Relaxed structures from a DFT study of the gas-phase oxidative addition RhH(CO)3 + CH3OH → RhH2(CH3O)(CO)3

They can include metastable forms and fragments. Learned potentials proposed many of the starting structures.

A free molecule (4 C, 5 H, 4 O and 1 Rh atoms, singlet), relaxed in ωB97X-D3(BJ):
14
pbc="F F F"
Rh 0.54 -0.007 0.505
C -1.614 0.553 -1.423
H -0.998 1.297 -1.968
H -2.324 0.11 -2.148
H -2.207 1.109 -0.668
O -0.851 -0.479 -0.864
C 1.738 -1.133 -0.728
O 2.323 -1.68 -1.521
C -0.404 -1.485 1.575
O -1.053 -2.237 2.11
C 1.812 0.604 1.781
O 2.546 1.041 2.529
H -0.425 1.043 1.132
H 0.919 1.265 -0.312
